Simulation summary

* Sr₂HfS₄ (space group Pbam): hybrid DFT (HSE06) calculated least direct gap 2.40 eV, calculated band gap with spin-orbit coupling 2.39 eV
* Na₆Ag₇ (space group R3̄m): DFT (r2SCAN) shear modulus 15 GPa, Young's modulus 40 GPa
* NpRhGa₅ (space group P4/mmm): r2SCAN+rVV10 density 9.15 g/cm³, energy above competing phases -25 meV/atom, cohesive energy 4.26 eV/atom, states at Fermi level 0.35 per eV per atom
* rhombohedral bismuth(III) telluride: vdW-DF-cx density 7.84 g/cm³, energy above competing phases -54 meV/atom [experiment: density = 7.859 g/cm³ (hexagonal, 298 K)]
* Bi₇ScV₂₄O₇₂ (space group C2): hybrid DFT (HSE06) calculated band gap with spin-orbit coupling 3.69 eV
* ordered SrTe₀.₅S₀.₅ (space group R3̄m): DFT (r2SCAN) formation energy -2.21 eV/atom
* TiSn₃O₈ (space group Immm): HSE06+D3 calculated band gap 3.92 eV
* La₂Pd₆As (space group Fm3̄m): DFT (r2SCAN) magnetic moment 0.00 μB/atom
* Bi₃InS₆ (space group P2₁/m), non-spin-polarized: r2SCAN+rVV10 density 6.12 g/cm³, cohesive energy 3.39 eV/atom
* Sc₅C (space group C2/m), (101) surface plane: DFT (r2SCAN) work function 3.01 eV
* Cu₂SiS₃ (space group Imm2), (100) surface plane: the study of adsorption in HSE06+D4 (starting from r2SCAN's structures) adsorption energy of O by HSE06+D4 1.44 eV
* In8(BF6)(AsF6)7 (space group R-3): DFT (r2SCAN) (remark: the magnetic order is undecided) magnetic moment 0.03 μB/atom
* BiCu₈In₇Se₈S₈ (space group C2): r2SCANh calculated band gap 1.02 eV
* Sc₇Rh₂Te₂ (space group Imm2): DFT (PBEsol) magnetic moment 0.00 μB/atom
* Hf₆CoGa₂ (space group P6̄2m): DFT (r2SCAN) (remark: the magnetic order is undecided) largest atomic moment 0.08 μB, magnetisation 0.02 T, size of the spin polarisation at Fermi level 13 %
* Ga₂SiS (space group I4̄2d): DFT (r2SCAN) density 3.85 g/cm³, energy above competing phases 51 meV/atom, cohesive energy 3.66 eV/atom
* DyFe2Al2B (space group P4/mmm), (100) surface: DFT (r2SCAN) (remark: on the DyFeB side of (100), C next to Dy, H to Dy and Fe) barrier to splitting gaseous CH4 in r2SCAN 0.523 eV, barrier to splitting adsorbed CH4 in r2SCAN 0.79 eV, transition-state energy for splitting CH4 in r2SCAN 0.52 eV
* BaFe₂Al₉ (space group P6/mmm), (303̄1) surface plane: DFT (r2SCAN) surface energy 1.32 J/m2
* GeSeS (space group P21/c): DD-RSH-CAM with spin-orbit coupling calculated excess of the least direct gap over the band gap by DD-RSH-CAM 0.34 eV
* AgInS2 (space group P-4m2), (001) surface: r2SCAN+rVV10 ionization potential 5.47 eV
* Cu4Sn7S16 (space group R3m): hybrid DFT (HSE06) volume 21.4 Å³/atom
* YHf₃N₄ (space group P6₃/mmc), (0001) surface plane: DFT (r2SCAN) adsorption energy of whole H2 in r2SCAN -0.20 eV
* ordered Mg₀.₀₆₂₅Cd₀.₄₃₇₅Zn₀.₅Se₀.₅S₀.₅ (space group P1): G0W0 with spin-orbit coupling calculated band gap 2.00 eV
* Ba₄Hf₃O₁₀ (space group I4/mmm): DFT (r2SCAN) volume 15.5 Å³/atom
* D019 Mg₀.₂₅Cd₀.₇₅ (space group P6₃/mmc): DFT (r2SCAN) density 7.14 g/cm³, energy above competing phases -4 meV/atom, cohesive energy 1.29 eV/atom, states at Fermi level 0.28 per eV per atom
* NaAu2Zn9 (space group I41/amd), (110) surface: DFT (r2SCAN) surface energy 0.82 J/m2
* Ag₂CuSbSe₄ (space group I4̄): r2SCAN+rVV10 density 5.86 g/cm³, energy above competing phases 35 meV/atom, cohesive energy 3.15 eV/atom
* CoW₇(P₂O₇)₈ (space group P1̄): r2SCAN+U density 4.33 g/cm³, energy above competing phases 5 meV/atom
* Sb₃Se₄ (space group R3̄m): r2SCAN+D4 density 5.93 g/cm³, energy above competing phases 107 meV/atom, states at Fermi level 0.43 per eV per atom
* PbAc4Te3 (space group I4/mmm), (105) surface: r2SCAN+rVV10 surface energy 0.79 J/m2
* VRh3 (space group Pm-3m), (211) surface: DFT (r2SCAN) surface energy 2.77 J/m2
* Ta₂NbIr (space group Fm3̄m), (111) surface plane: DFT (r2SCAN) surface energy 3.10 J/m2